DFT results

| Formula | Case | Method | Remark | Segregation energy relative to a substitutional site in bulk Ru (negative = favorable segregation) [eV] |
|---|---|---|---|---|
| In at the Σ7 (0001) twist boundary in hexagonal close-packed Ru | substituting on the most compressed Ru site, one solute atom per 1.33 nm² | DFT (r2SCAN) | this method missed its lab check | -0.07 |